Calculated properties

diamond (carbon), substitutional In impurity, spin-polarized, total moment 1 μB at charge state 0 and 0 μB at charge state -1 by DD-r2SCAN (remark: such values missed their lab check) => spectral width of the emission at T = 0 K (e⁻ capture, initial q = 0) 0.30 eV, FWHM at 0 K of the luminescence from hole capture by a centre of charge -1 0.28 eV
hexagonal IrAl3 (P63/mmc), Na3As-type crystal, [2-1-10] shear loading on (01-10), cell otherwise free to relax by r²SCAN => volume strain εV under 21% applied shear strain 3.3 %, volume strain εV under 21.9% applied shear strain 3.6 %
Br-Ge(100) surface (2×1, 1 Br on each dimer atom), etch step (*Ge)2(*GeBr)GeBr + HF(g) → (*Ge)2GeBrF + *GeHBr (HF breaking the Ge-Ge dimer bond), 1.28 nm² supercell by transition-state theory on RPBE//r2SCAN+rVV10 (remark: r2SCAN+rVV10 missed its lab check on barriers) => log10 of the rate of passage through the TS in s⁻¹ per free site from the gas-phase reactant at 1 Torr and 25 °C -32.2, log10 of the rate of passage through the TS in s⁻¹ per free site from the gas-phase reactant at 1 Torr and 250 °C -17.2, log10 of the rate of passage through the TS in s⁻¹ per free site from the gas-phase reactant at 1 Torr and 600 °C -9.0
rhombohedral germanium(II) telluride (R3m), polar rhombohedral, (01-1-1) plane sheared in the [10-11] direction, all other stresses relaxed to zero by HSE06 on r2SCAN geometries (remark: the same calculation in r2SCAN missed its lab check; the functionals may not fail in the same way) => ideal shear strength (estimated at the r2SCAN peak strain) 1.04 GPa
amorphous Ga-Zn mixed oxide with a molar Ga-to-Zn ratio of 2:1, O atom (bonded to 3 Ga; 3.66 Å from the defect) at an O vacancy holding two H (charge +2; as one H on metal and a hydroxyl; the missing O was bonded to 2 Ga and 2 Zn; nearest metals Ga at 1.7 Å, Ga at 2.3 Å, Zn at 2.4 Å, Zn at 2.5 Å and Ga at 3.5 Å) by LAK on r2SCAN geometries (remark: such values missed their lab check; a learned potential made the glass) => ¹⁷O quadrupole coupling C_Q (eQV_zz/h) 5.43 MHz
α-quartz silicon(IV) oxide (P3221), substitutional Al impurity at the Si site neighboring Li in an interstitial position, charge +1, spin 1/2, about C1 symmetry, nucleus: Al with 4 O at 1.67 to 1.82 Å and 1 Li at 2.58 Å, part of the defect, 1.82 Å from the atom with the most spin by PBEsol on HSE06 geometries (remark: HSE06, which gave the structure, may spread the hole too far) => e²qQ/h of ²⁷Al -11.0 MHz, N↑ − N↓ in the atom's Voronoi cell -0.005 electrons
tetragonal ordered Ga0.5Al0.5Sb (P-4m2), substitutional C impurity at the Al site, ordered alloy by r2SCAN+rVV10 with HSE06 band edges (remark: this method missed its lab check) => most positive stable charge state 1 e
fcc Cu(111)/B/fcc Cu(111) junction with 12 B atoms per nm², bottom layer named first, in-plane close-packed rows parallel, upper lead aligned with lower lead by r²SCAN (remark: an idealized interface; a lower structure may exist) => net Bader charge of the B normalized to interface area -2.7 e/nm²